First-principles data

| Formula | Symmetry | Method | Density of states at the Fermi level [per eV per atom] |
|---|---|---|---|
| Au-Zn compound AuZn₂ | I4/mmm, tetragonal | r2SCAN meta-GGA | 0.24 |
| CaPt₄Si₂ (calcium platinum silicide) | P4₂/mnm, tetragonal | r2SCAN meta-GGA | 0.43 |